{"compound": "Co(CO)4 adsorbed on the Al/Co-terminated CoAl(110) surface", "method": "optB88-vdW//rev-vdW-DF2", "remark": "the same calculation in rev-vdW-DF2 missed its lab check; some starts fell apart, so it may be short-lived", "Ead (negative = bound) [eV]": -3.78, "formation energy referenced to solid Co and gas-phase CH4, H2O and H2 [eV]": 4.44}
{"compound": "CH3CH2OH adsorbed on Mo(110) with an F precoverage of 10.7 nm⁻²", "system": "1.12 nm² of surface per periodic cell", "method": "RPBE//rev-vdW-DF2", "remark": "the same calculation in rev-vdW-DF2 missed its lab check on clean surfaces; the layer has a lower arrangement that the search missed", "Ead (negative = bound) [eV]": -0.46, "ΔE_ads relative to the clean surface (positive = weaker adsorption) [eV]": -0.32}
{"compound": "ring-closed CH2CH2CH2CH2CH2 adsorbed on the silicon-terminated (10-12) face of TaSi2", "method": "rev-vdW-DF2", "remark": "this method missed its lab check", "Ead (negative = bound) [eV]": -0.43, "reaction energy of formation from gaseous CH4 and gaseous H2 [eV]": 3.02}
{"compound": "PH3 adsorbed on bare Ge(100), with buckled dimers (p(2×2))", "system": "coverage 0.78 per nm², intact", "method": "r2SCAN+rVV10", "remark": "this method missed its lab check", "energy of adsorption, negative when adsorption is favorable [eV]": -1.04}
{"compound": "TaI5 adsorbed on hydroxylated α-Al2O3(0001), with 15.3 bridging OH per nm²", "system": "coverage 0.73 per nm², intact", "method": "ωB97M-V//r2SCAN+rVV10", "remark": "not checked against measurements; a bond of the surface opens", "energy of adsorption, negative when adsorption is favorable [eV]": -1.77}
{"compound": "AlCl3 on amorphous SiO2 with 4.1 Si-CH3 groups/nm²", "system": "molecular adsorption, coverage 0.69 nm⁻²", "method": "RPA@PBEsol//r2SCAN+rVV10", "remark": "not checked against measurements; one small patch, and a learned potential made the glass; counts from the monomer, though the vapour can be largely dimers", "energy of adsorption, negative when adsorption is favorable [eV]": -1.14}
{"compound": "Ru(EtCp)2 adsorbed on a free monolayer of WSe2", "system": "molecular adsorption, coverage 0.66 nm⁻²", "method": "r2SCAN+rVV10", "remark": "not checked against measurements", "energy of adsorption, negative when adsorption is favorable [eV]": -0.67}
{"compound": "SiH2Cl2 adsorbed on Ni/Si-terminated NiSi(111) precovered with 2.6 Si per nm²", "system": "1.16 nm² cell", "method": "RPBE//rev-vdW-DF2", "remark": "the same calculation in rev-vdW-DF2 missed its lab check on clean surfaces", "Ead (negative = bound) [eV]": 0.21, "ΔE_ads relative to the clean surface (positive = weaker adsorption) [eV]": 0.01}
{"compound": "AlH3(N(CH3)3) adsorption on Al-terminated Al3Ti(110)", "method": "RPBE//rev-vdW-DF2", "remark": "the same calculation in rev-vdW-DF2 missed its lab check", "Ead (negative = bound) [eV]": -0.62, "formation energy referenced to solid Al and gas-phase CH4, NH3 and H2 [eV]": 2.75}
{"compound": "H2/wz-ZnO(10-10), hydroxylated (terminal OH: 3.0 nm⁻², bridging OH: 3.0 nm⁻², H2O: 3.0 nm⁻²)", "system": "molecular adsorption, coverage 0.75 nm⁻²", "method": "rev-vdW-DF2//r2SCAN+rVV10", "remark": "not checked against measurements", "energy of adsorption, negative when adsorption is favorable [eV]": -0.07}
{"compound": "atomic F adsorbed on Si-terminated tetragonal MoSi2(112) precovered with 12.1 F per nm²", "system": "1.24 nm² of surface per periodic cell", "method": "optB88-vdW//rev-vdW-DF2", "remark": "the same calculation in rev-vdW-DF2 missed its lab check on clean surfaces; the surface itself rearranges; the layer rearranges into a higher form than its reference, and a lower one may exist; may include a further rebuilding of the surface", "Ead (negative = bound) [eV]": -4.76, "ΔE_ads relative to the clean surface (positive = weaker adsorption) [eV]": 0.83}
{"compound": "CHF3/β-Si3N4(0001) with 6.0 OH and 6.0 NH per nm²", "system": "molecular adsorption, coverage 0.67 nm⁻²", "method": "RPBE-D3//r2SCAN+rVV10", "remark": "not checked against measurements; the surface is metastable, as it has a lower form", "energy of adsorption, negative when adsorption is favorable [eV]": -0.21}